Formula; Space group; Theory; Remark; Formation enthalpy [eV/atom]
TiNbZn2; P4/mmm; r²SCAN-L; doubtful: it includes the strain energy of another functional's geometry; -0.17
MgLaAu2Zn2; P-3m1; revTPSS; -; -0.51
chalcopyrite magnesium silicon phosphide; -; DFT-LDA; -; -0.43
Ca2GaSn; P4/mmm; PET-OMat-S (machine-learned potential); -; -0.53
Cd2CuZnO4; P-42m; GGA-PBEsol; -; -0.91
GeCu3; P63/mmc; DFT-LDA; -; -0.03
TaTiGeSi3; C2; DFT-LDA; -; -0.56
zinc gallium selenide (ZnGa2Se4); P-42m; GGA-PBEsol; -; -0.61